MS-B86bl gives a substitutional Si impurity at the Al site (Si_Al) in NbPd2Al (No. 123) (sublattice concentration 1/8) (remark: doubtful: it includes the strain energy of another functional's geometry) a ΔE_sub of 0.92 eV.
HSE predicts that YBi3O4Se2 (No. 38) has a heat of formation of -1.49 eV/atom.